First-principles data

r2SCAN run on Pt3Ca5 (P6_3/mcm) finished: color coordinate L* = 80, a* coordinate in CIELAB color space = 0.00, b* value = 22, C*ab = 22
r2SCAN run on IrLa2SrBa (P4/mmm) finished: color coordinate L* = 78, a* coordinate in CIELAB color space = -4, b* value = 4, C*ab = 6
r2SCAN run on Pd5CaSrAs2 (P4/mmm) finished: color coordinate L* = 75, a* coordinate in CIELAB color space = -1, b* value = 3, C*ab = 3
r2SCAN+rVV10 run on AuTe2Se (C2/m) finished: color coordinate L* = 92, a* coordinate in CIELAB color space = 0.00, b* value = 0.00, C*ab = 0.00
r2SCAN run on Zn4Cu2Ca (I4/mmm) finished: color coordinate L* = 78, a* coordinate in CIELAB color space = 0.00, b* value = -1, C*ab = 1
r2SCAN run on AlIrSc2 (P4/mmm) finished: color coordinate L* = 78, a* coordinate in CIELAB color space = 0.00, b* value = 2, C*ab = 2
r2SCAN run on PtMgSm (P-62m) finished: color coordinate L* = 81, a* coordinate in CIELAB color space = -5, b* value = 7, C*ab = 9
r2SCAN run on Fe2UGe2 (I4/mmm) finished: color coordinate L* = 74, a* coordinate in CIELAB color space = -1, b* value = 6, C*ab = 6
r2SCAN run on ZnPd2Fe (P4/mmm) finished: color coordinate L* = 78, a* coordinate in CIELAB color space = 3, b* value = -2, C*ab = 4
r2SCAN+rVV10 run on La2GeBi (Cmcm) finished: color coordinate L* = 70, a* coordinate in CIELAB color space = 1, b* value = -1, C*ab = 2
r2SCAN run on SrAg2In (Pnma) finished: color coordinate L* = 84, a* coordinate in CIELAB color space = -2, b* value = 0.00, C*ab = 2
r2SCAN run on In3ZnSc2 (Fmmm) finished: color coordinate L* = 77, a* coordinate in CIELAB color space = 2, b* value = 2, C*ab = 2